First-principles data

* Si(100)-(2×1):H with one H bonded to each Si of every dimer, band of the skeletal bend at Si bonded to B and three Si (mixed with the torsion of BH2 bonded to B; motion of the slab's own bonds; one mode per cell) at the reacting site after the step Si-H* + B2H6 → Si-B2H5* + H2, slab model with a cell area of 1.2 nm²: PBEsol (remark: not checked against measurements; the product may have lower forms) infrared band strength per cell for out-of-plane polarisation 0.1 km/mol
* aqueous-phase deprotonation [Y(C₃H₃O₄)(H₂O)₇]²⁺ → [Y(C₃H₂O₄)(H₂O)₅]⁺ + H⁺ + 2 H₂O, ligand, in any protonation state: malonate: PBE0-D3(BJ)/SMD//B3LYP-D4 with no outer waters and a literature proton hydration energy (remark: the same calculation in ωB97M-V/SMD missed its lab check; the method's mean absolute error on like measurements is 4.1 log units) acid dissociation exponent at 25 °C 0.4
* Cd-doped layered hexagonal ZnS (50% of cation sites, layers held flat), stress-free, Zn₂₄Cd₂₄S₄₈ SQS supercell, one configuration: LDA (remark: not checked against measurements) unit-cell edge length a 4.112 Å, unit-cell edge c 5.619 Å
* amorphous indium gallium zinc oxide with an atomic ratio of In:Ga:Zn = 10:1:1, In atom (neighbours O at 2.12, 2.17, 2.18, 2.21 and 2.39 Å; H at 1.82 Å; nearest metal Ga at 3.15 Å; 1.82 Å from the defect) at an O vacancy with one H 2.6 Å away (charge -1; as H on metal; the missing O was bonded to 3 In; the metals nearest to the vacant site are In at 1.9 Å, In at 2.2 Å, In at 2.3 Å, In at 2.9 Å and Zn at 3.2 Å): LAK on r2SCAN geometries (remark: such values missed their lab check, which had only other elements; a learned potential made the glass; it may ionize in a larger cell; metals trap two of the electrons, and in HSE06 such forms are almost never as stable as charge +1) indium-115 quadrupolar coupling C_Q -173 MHz, quadrupolar asymmetry 0.86
* δ-phase ZnCl₂(100), reaction Zn* + 2 Cl* + 2 PEt3(g) → Zn vacancy + ZnCl2(PEt3)2(g) at a top Zn atom (originally bonded to 4 Cl), in-plane supercell area: 1.82 nm2: HSE06-D3(BJ)//r2SCAN+rVV10 (remark: not checked against measurements) overall reaction energy per removed atom 0.18 eV
* amorphous Ga-Zn oxide (Ga:Zn = 1:5), H atom (of a hydroxyl; nearest O at 0.995 and 1.65 Å; its O has Zn at 2.04 Å (which has 4 O), Zn at 2.12 Å (5 O), Zn at 2.34 Å (4 O)) at interstitial H (charge -1; as a hydroxyl; nearest metals Zn at 2.3 Å, Zn at 2.4 Å, Zn at 2.5 Å, Ga at 2.5 Å and Zn at 2.7 Å): HSE06 on r2SCAN geometries (remark: such values missed their lab check, which had only other elements; a learned potential made the glass; metals trap two of the electrons, and in HSE06 such forms are almost never as stable as charge +1; includes a lasting rearrangement of the glass) C_Q(²H) 0.202 MHz, quadrupolar asymmetry 0.05
* aqueous conversion of [Zr(C6H5O)(OH)3(H2O)2] (distorted octahedral, singlet, ligand bound by 1 phenolic O) to [Zr(C6H5O)(OH)3(H2O)3] (pentagonal bipyramidal, singlet, ligand bound by 1 phenolic O), balanced by liquid water; ligand, in any protonation state: phenolate: ωB97M-V/SMD//B3LYP-D4 with no outer waters (remark: not checked against measurements) standard Gibbs free energy change at 25 °C 34.7 kJ mol⁻¹
* gaseous NEt, name: ethylnitrene: binary-encounter-Bethe (BEB) theory on G0W0 levels//ωB97X-D3(BJ) (remark: not checked against measurements) Maxwellian electron-impact ionization rate coefficient at T_e = 2 eV 9.2e-17 m³/s, Maxwellian electron-impact ionization rate coefficient at T_e = 3 eV 9.6e-16 m³/s, Maxwellian electron-impact ionization rate coefficient at T_e = 5 eV 7.7e-15 m³/s, Maxwellian electron-impact ionization rate coefficient at T_e = 10 eV 4.6e-14 m³/s
* clean Ru(101̄0) surface after uptake of 4.4 Cl atoms/nm², in-plane supercell area: 0.92 nm2: r2SCAN+rVV10 (remark: its electronic state is in doubt; r2SCAN+rVV10's magnetism here may be an artefact) mean net atomic charge (Bader) before modification, surface Ru that gains 1 added Cl neighbors -0.04 e, mean net atomic charge (Bader) after modification, surface Ru with 1 added Cl neighbors 0.14 e, initial mean bond distance to back-bonded Ru neighbours, intact bonds, for surface Ru that takes up 1 added Cl 2.627 Å, d_bb(Ru–Ru), mean over intact back bonds, after modification, surface Ru bonded to 1 added Cl 2.646 Å
* defect complex of an oxygen vacancy and an added fluorine atom near the a-HfO₂/a-Al₂O₃ heterointerface, 1.9 Å deep in a-Al₂O₃, measured from interface 1: HSE06 (remark: one site in one model; a lower structure may be missing; not checked against measurements) fluorine binding energy with respect to interstitial F 5.5 Å into amorphous Al₂O₃ (positive = bound), Fermi level at the valence-band maximum of amorphous HfO₂ 2.22 eV, F binding energy relative to interstitial F 5.5 Å into a-Al₂O₃, positive if bound, E_F at midgap of a-HfO₂ 2.22 eV
* Ti substituting for Sc at the coincidence interface of Al3Sc(111) with Ru(0001), most stable site, one solute atom per 0.87 nm², matched at 3:13 surface cells, rotated by 16.1°, Ru strained by 2.7% and 2.7%: r2SCAN (remark: an idealized interface, with no sites tried inside the Ru) shortest Ti-Ru distance from the solute 2.75 Å, shortest Ti-Al distance from the solute 2.76 Å, Ti solute charge from Bader analysis 1.09 e, Voronoi cell volume of the Ti solute 15.5 Å³
* the gas-phase protolysis SiBr3NH2 + NH3 → SiBr2(NH2)2 + HBr: r2SCAN-D4//ωB97X-D3(BJ) molar reaction enthalpy Δ_rH at T = 298 K 7.9 kJ mol⁻¹
* β-Si₃N₄, O replacing N neighboring Al replacing Si, N site in a shell of 3 Si, mean radius 1.73 Å, charge states -1 and -2 with net moments of 1 μB and 0 μB respectively: HSE06 (remark: one charge is never the lowest (negative U); the pair isn't bound at some charges) (-1/-2) double acceptor level above the valence band 4.14 eV, (-1/-2) double acceptor level below the conduction band 1.62 eV
* Hf0.5Zr0.5O2/SiO2 on Si(001), O atom (bonded to 1 Si at 1.66 Å, 1 Hf at 2.16 Å and 1 Zr at 2.20 Å; 2.8 Å from the defect's centre; 0.8 Å into the amorphous SiO2 from the SiO2/Hf0.5Zr0.5O2 interface nearest the channel's lower face) at an O vacancy (charge +1; spin moment 1 μB; 0.1 Å into the amorphous SiO2 from the SiO2/Hf0.5Zr0.5O2 interface nearest the channel's lower face) in a stack: HSE06 (remark: one small model of the interface) ground-state intrinsic atomic orbital charge q_IAO of O -0.85 e
* tetragonal (P42/nmc) ZrO2 with Sc on 6.25% of the cation sites and W on 3.12% of the cation sites, stress-free, one quasi-random Zr29Sc2WO64 cell: LDA (remark: not checked against measurements) pseudocubic short-axis length 5.029 Å, intermediate pseudo-cubic cell parameter 5.029 Å, pseudocubic long-axis length 5.099 Å
* Co diffusion along the coincidence interface of Cu(111) with Al-terminated wurtzite AlN(0001), coincidence-site match of 13:9 surface cells, θ = 13.9°, AlN strain -2.2%, -2.2%: r2SCAN (remark: this method missed its lab check; an idealized interface) E_m of the Co–vacancy complex on Cu sites, ∥ [1̄01] 0.96 eV, E_m of the Co–vacancy complex on Cu sites, ∥ [12̄1] 0.96 eV, activation energy for migration of the Co interstitial or interstitialcy along [1̄01] 0.85 eV, activation energy for migration of the Co interstitial or interstitialcy along [12̄1] 0.85 eV